Computed values

Formula & Symmetry & Theory & Result \\
\hline
NiAs-type AlAs & - & anisotropic Eliashberg theory in PBEsol & superconducting transition temperature from anisotropic Eliashberg theory 0.5 K \\
GaGeP & Pmn2_1 & evGW0 & calculated energy gap 1.59 eV \\